r²SCAN gives Ta2Nb2C3As2 (R-3m) a density of 9.92 g/cm³, a cohesive energy of 6.89 eV/atom and a states at Fermi level of 0.279 per eV per atom.
r²SCAN gives Mg4Ti3N6 (R-3m, No. 166) a density of 3.91 g/cm³, an energy above competing phases of 23 meV/atom, a cohesive energy of 5.24 eV/atom and a states at Fermi level of 0.13 per eV per atom.
r2SCAN+rVV10 predicts that Sn2O3 (Pca21, No. 29) has a bulk modulus of 49 GPa.
r²SCAN gives Zr9Pb2Sn2C6 (C2/m) a density of 7.87 g/cm³, an energy above competing phases of 39 meV/atom, a cohesive energy of 6.58 eV/atom and a states at Fermi level of 0.27 per eV per atom.
r²SCAN predicts that a (11-2)-oriented surface of Zn3Ga10GeAs14 (C2, No. 5) has a surface energy of 0.74 J/m2.
r2SCAN+rVV10 predicts that TaNbO5 (Cm, No. 8) has a Fröhlich coupling α of the electrons of 1.96, a binding of the electrons' large polaron of 171.2 meV, a mass of the electrons' large polaron of 1.004 mₑ, a Fröhlich coupling α of the holes of 4.10, a binding of the holes' large polaron of 369.9 meV and a static permittivity behind the polarons of 26.0.
r²SCAN predicts that the (001) surface of TaGa2Al (I-4m2) has a surface energy of 1.68 J/m2.
r2SCAN+rVV10 predicts that a (110)-oriented surface of LiRuRhSn (F-43m, No. 216) has a surface energy of 1.98 J/m2.